Calculated properties

rhombohedral CoPt₂Cu(0001) (R3̄m); RPBE (remark: on the Cu side of (0001), next to Cu); RPBE dissociative adsorption energy of O₂ (adjacent fragments): -2.31 eV
Cs5BaPd9Se12 (Fmm2), (001) surface; RPBE (remark: on the second side of (001), next to Cs and Se); RPBE dissociative adsorption energy of O₂ (adjacent fragments): -0.53 eV
rhombohedral Pd₂Pt₃Hg₂Bi₄(0001) (R3̄m); RPBE (remark: on (0001), next to Hg and Pd); RPBE dissociative adsorption energy of O₂ (adjacent fragments): -0.54 eV
hexagonal Pt₃Ag₃Ga(0001) (P6̄m2); RPBE (remark: on the Pt3Ag side of (0001), next to Ag and Pt); RPBE dissociative adsorption energy of O₂ (adjacent fragments): 0.27 eV